Simulation summary

WVSi<sub>2</sub> (P4mm) by AM05 => volume 13.2 A^3/atom